Computed values

formula & symmetry & functional & formation energy [eV atom⁻¹] \\
\hline
Ga2GeO5 & I41/amd & r2SCAN meta-GGA & -1.90 \\